DFT results

## Nb₃CrAl₂C₂ (P3m1, No. 156)
SevenNet-0 (machine-learned potential) results
remark: without LO-TO splitting
top zone-centre optical mode: 611 cm^-1

## MgIn₂HfO₆ (R3̄, No. 148), -1.5% strain applied along the [11̄00] axis
HSE results
computed smallest direct gap: 4.328 eV
directionally averaged hole effective mass (harmonic mean): 1.573 mₑ
strain energy: 2.023 meV per atom
axial stress under uniaxial loading (tensile positive): -3.301 GPa

## Co₅Ag₃ (Pmm2, No. 25)
r²SCAN results
remark: doubtful: it includes the strain energy of another functional's geometry
ΔE_f: 0.39 eV atom⁻¹

## CuIrNi₂Al₄ (Pmm2, No. 25)
DFT-LDA results
electronic density of states near the Fermi level (within about 0.2 eV): 0.289 states/eV per atom